Simulation summary

Within optB88-vdW, monoclinic PtCu3Al8 (space group C2) (remark: doubtful: it includes the strain energy of another functional's geometry) is found to have a formation enthalpy of -0.3 eV/atom. Within GGA-PBEsol, tetragonal Sr2HfTaO6 (space group I4/m) is found to have a formation enthalpy of -3.2 eV/atom. rhombohedral SnZnO2 (space group R-3m) was studied in LDA, where its formation enthalpy equals -1.4 eV/atom. Ba2TiSnO6 (space group Pmm2) was studied in r²SCAN (remark: doubtful: it includes the strain energy of another functional's geometry), where its formation enthalpy equals -2.9 eV/atom. Within LDA, monoclinic ordered Sc0.25In0.5Ga0.25N (space group C2/m) (remark: doubtful: it includes the strain energy of another functional's geometry) is found to have a formation enthalpy of -0.6 eV/atom. In the lab, GeO (phase not stated) shows a formation enthalpy of -261.9 kJ/mol (298 K). orthorhombic GeO (space group Cmce) was studied in r²SCAN+rVV10, where its formation enthalpy equals -1.1 eV/atom. hexagonal ordered Ge0.75Si0.25 (space group P63mc) was studied in SevenNet-l3i5 (machine-learned potential), where its formation enthalpy equals 0.0 eV/atom. hexagonal AgMgBO3 (space group P63/mmc) was studied in LDA (remark: doubtful: it includes the strain energy of another functional's geometry), where its formation enthalpy equals -2.1 eV/atom. Within GGA-PBE, Ge2Si5C (space group Pm) is found to have a formation enthalpy of 0.3 eV/atom. Within r²SCAN, tetragonal B3PSb2 (space group I-4m2) (remark: doubtful: it includes the strain energy of another functional's geometry) is found to have a formation enthalpy of 0.2 eV/atom. Within SevenNet-0 (machine-learned potential), rhombohedral SbScAl2O6 (space group R3) is found to have a formation enthalpy of -2.6 eV/atom. rhombohedral Hf2Ti2C3N (space group R-3m) was studied in RPBE, where its formation enthalpy equals -1.2 eV/atom. Within MS2, cubic NaCaIn3P4 (space group P-43m) (remark: doubtful: it includes the strain energy of another functional's geometry) is found to have a formation enthalpy of -0.4 eV/atom. Within LDA, BeSrF4 (space group Pmmn) (remark: doubtful: it includes the strain energy of another functional's geometry) is found to have a formation enthalpy of -3.8 eV/atom. Within GGA-PBEsol, tetragonal ZrVC2 (space group P4/mmm) is found to have a formation enthalpy of -0.5 eV/atom. Within MACE-MPA-0 (machine-learned potential), orthorhombic VWMoSi6 (space group Fmm2) is found to have a formation enthalpy of -0.4 eV/atom. monoclinic GaAlO3 was studied in MACE-MPA-0+D3(BJ) (machine-learned potential), where its formation enthalpy equals -2.6 eV/atom. Within RPBE, trigonal ScGaSb2 (space group P3m1) (remark: doubtful: it includes the strain energy of another functional's geometry) is found to have a formation enthalpy of -0.3 eV/atom. tetragonal MgSn3O4 (space group P4mm) was studied in r²SCAN (remark: doubtful: it includes the strain energy of another functional's geometry), where its formation enthalpy equals -1.6 eV/atom. Within r²SCAN, monoclinic HfTaC2 (space group P2/m) (P2/m site ordering) is found to have a formation enthalpy of -1.0 eV/atom. Within PBE+D3(BJ), trigonal ordered Zr0.5Ti0.5Se2 (space group P-3m1) is found to have a formation enthalpy of -1.2 eV/atom. Within GGA-PBEsol, Ga3AlN2P2 (space group Cm) is found to have a formation enthalpy of -0.4 eV/atom. Experimentally, LaB6 (Pm-3m) has a formation enthalpy of -400.4 kJ/mol (298 K, solution calorimetry in Pt). cubic LaB6 (space group Pm-3m) was studied in GGA-PBEsol, where its formation enthalpy equals -0.6 eV/atom. tetragonal LiYHfZrO6 (space group I-4) was studied in RPBE, where its formation enthalpy equals -3.1 eV/atom. Experimentally, GeS (orthorhombic, Pnma) has a formation enthalpy of -69 kJ/mol. cubic GeS (space group Fm-3m) was studied in PET-MAD-S 1.6 (machine-learned potential), where its formation enthalpy equals -0.2 eV/atom. ReSSe (space group P63mc) was studied in PET-OMat-S (machine-learned potential) (remark: doubtful: it includes the strain energy of another functional's geometry), where its formation enthalpy equals -0.2 eV/atom. trigonal NaCaLaI6 (space group P312) was studied in GGA-PBE, where its formation enthalpy equals -1.6 eV/atom. RbAu3Se2 (space group P-3m1) was studied in PET-OMAD-S (machine-learned potential), where its formation enthalpy equals -0.4 eV/atom. Within r²SCAN+rVV10, orthorhombic InBNP (space group Pmm2) is found to have a formation enthalpy of 0.5 eV/atom. Within MS2, AlNbO4 (space group P-4m2) (remark: doubtful: it includes the strain energy of another functional's geometry) is found to have a formation enthalpy of -2.7 eV/atom. trigonal HfZrTiN3 (space group P3m1) was studied in GGA-PBE, where its formation enthalpy equals -1.7 eV/atom. Within PET-MAD-S 1.6+D3(BJ) (machine-learned potential), hexagonal AlBAs2 (space group P-6m2) (remark: doubtful: it relaxed to a cell whose proportions differ from the given one's by over 8%) is found to have a formation enthalpy of 0.5 eV/atom.